* Ag$_4$MgSc$_3$(01$\bar{1}$8) surface in R$\bar{3}$m, no. 166: the study of adsorption in HSE06+D4 (starting from r²SCAN's structures) O adsorption energy (HSE06+D4) -2.988 eV